formula, symmetry, system, method, remark, result
(001)-oriented Nb10Ti surface, "C2/m, no. 12", 12.3 Å thick film, r2SCAN meta-GGA, -, vacuum work function 3.67 eV
Y3Zn2Al7, C2/m, "Ti substituting for Y (16-fold site), 1 in 9", DFT (PBEsol), -, mean density of states in a window of roughly ±0.4 eV centred on EF 0.408 states/eV per atom
IrMoNbZr, "F-43m, no. 216", "neutral Nb-on-Zr antisite defect, 32 atoms/cell", DFT (PBEsol), -, mean density of states in a window of roughly ±0.4 eV centred on EF 0.559 states/eV per atom
Pd6Ba2BAs, "R-3m, no. 166", -, HISS, -, mean density of states in a window of roughly ±0.4 eV centred on EF 0.363 states/eV per atom
Pd2SeS3, "P21, no. 4", -, MS-PBEl, doubtful: it includes the strain energy of another functional's geometry, enthalpy of formation -0.19 eV per atom
ZrTe3, P21/m, "sheet, 2 layers", SCAN+rVV10, doubtful, vacuum work function 4.95 eV
Ga2In3PSb4, "Imm2, no. 44", "Sn atom occupying a Sb lattice site (site 1 of 4), on 1 of 12 sublattice sites", DFT (PBEsol), -, ΔE_sub 0.60 eV
SnLa3O2, "I4/mmm, no. 139", "N atom occupying an O lattice site, on 1 of 10 sublattice sites", DFT (PBEsol), -, mean density of states in a window of roughly ±0.4 eV centred on EF 0.373 states/eV per atom